Computed values

rVV10 run on AuI in C2/m, sheet, 1 layer finished: electron affinity = 3.30 eV
r2SCAN+rVV10 run on In2GaAlS6 in C2/c, (010) surface, 7.8 Å film finished: electron affinity = 4.86 eV
r2SCAN+D3(BJ) run on ScY2LaO6 in Cm, (010) surface, 5.6 Å thick film finished: electron affinity = 1.17 eV
HSE06 run on Zn3CdS3Se in Cm, (010) surface, 7.8 Å thick film finished: electron affinity = 3.42 eV